Simulation summary

Compound & Symmetry & Case & Method & Average outward displacement of the defect's nearest neighbors [Å] & Maximum atomic displacement in the host lattice [Å] \\
\hline
NaMnCl3 & #148 & neutral Na-site vacancy, 30-atom cell & PBEsol & 0.077 & 0.105 \\
CrRuFeGe & #160 & neutral Cr-site vacancy, 32-atom cell & PBEsol & 0.044 & 0.060 \\
La2TiIr4Ge3 & P-4m2 & neutral Ti-on-Ge antisite (4-fold site), 30-atom cell & r2SCAN & -0.075 & 0.108 \\
Ga5AlN3P3 & Cm & neutral Ga vacancy (next to 3 N and 1 P), 36-atom cell & r2SCAN & 0.128 & 0.396 \\
Ca3Ga5 & P21/m & neutral Ca vacancy (next to 6 Ca and 9 Ga), 32-atom cell & r2SCAN & -0.030 & 0.199 \\
InAl5P4Sb2 & #156 & neutral Al on the Sb site (next to 1 Al and 3 In), 48-atom cell & r2SCAN & -0.120 & 0.237 \\
TaNbO5 & #10 & neutral Ta on the Nb site, 28-atom cell & r2SCAN & -0.008 & 0.171 \\
In4Al2N3P3 & #8 & neutral N-site vacancy (2-fold site), 36-atom cell & r2SCAN & 0.266 & 0.645 \\